Calculated properties

| compound | space group | system | functional | B$_0$ [GPa] | measured |
|---|---|---|---|---|---|
| trigonal Al$_{10}$WTi | P312 | - | r2SCAN meta-GGA | 120 | - |
| hexagonal ReSTe | P6$_3$mc | - | optB88-vdW | 48 | - |
| orthorhombic Ag$_2$Ba | Cmmm | - | PET-MAD-S 1.6 (machine-learned potential) | 43 | - |
| tetragonal O | P4$_1$2$_1$2 | - | MACE-MPA-0+D3(BJ) (machine-learned potential) | 6 | O2 (solid): bulk modulus = 3.6 GPa (7 K) |
| tetragonal NiCeSi | I4$_1$md | - | DFT (PBEsol) | 116 | - |
| rhombohedral Hg$_4$ZnMg$_2$Te$_7$ | R3m | - | PET-MAD-S 1.6 (machine-learned potential) | 39 | - |
| PbAgNi2 | P4/mmm, #123 | - | MACE-MPA-0 (machine-learned potential) | 100 | - |
| Cs2KInF6 | Fm-3m | on the lattice of Cs2KNiF6 | DFT (PBEsol) | 66 | - |
| tetragonal Al$_4$CuCo$_2$ | I4/mmm | - | r2SCAN meta-GGA | 122 | - |
| In4Al2P3As3 | P3m1 | on the lattice of In4Ga2P3As3 | r2SCAN meta-GGA | 68 | - |
| trigonal Al$_2$Ga$_2$As$_3$Sb | P3m1 | - | GFN1-xTB (tight binding) | 60 | - |
| tetragonal GaInB$_2$N$_4$ | I$\bar{4}$2m | - | MACE-MPA-0 (machine-learned potential) | 219 | - |
| tetragonal Zn$_2$Nb$_3$ | I4/mmm | - | PET-MAD-S 1.6 (machine-learned potential) | 122 | - |
| tetragonal GaFeNi$_2$N | P4/mmm | - | PET-OMat-S (machine-learned potential) | 200 | - |
| tetragonal Zn$_3$Ni$_4$Mg | P4/mmm | - | r2SCAN meta-GGA | 147 | - |
| tetragonal CO$_2$ | P4$_2$/mnm | starting from the P42/mnm structure | DFT-LDA | 15 | CO2 (I, Pa-3): bulk modulus = 6.1 GPa |
| orthorhombic Ni$_5$CuFe | Imm2 | - | EAM (force field) | 157 | - |
| tetragonal Zn$_3$Hf$_5$ | P4/mmm | - | MACE-MPA-0 (machine-learned potential) | 113 | - |
| hexagonal Hg$_4$MgS$_5$ | P6$_3$mc | - | SevenNet-0+D3(BJ) (machine-learned potential) | 53 | - |
| 9R-ZnS | - | - | Stillinger-Weber (force field) | 80 | ZnS (zincblende, F-43m): bulk modulus = 76 GPa |
| tetragonal Al$_5$Ti$_4$Ru | P4/mmm | - | DFT (PBEsol) | 128 | - |
| orthorhombic IrMoNb$_2$O$_8$ | Imm2 | - | PET-OMat-S (machine-learned potential) | 203 | - |
| tetragonal Ir$_9$TaV$_2$ | P4/mmm | - | DFT (PBEsol) | 355 | - |
| cubic IrMo$_3$N | Pm$\bar{3}$m | in the unit cell of Cr$_3$IrN | r2SCAN meta-GGA | 594 | - |